First-principles data

LiSnBr3 (space group P21/m), +3.38% shear strain between [100] and [010] by DFT (PBEsol) (remark: without LO-TO splitting) → highest phonon wavenumber at q = 0 (without LO–TO splitting) 334 cm^-1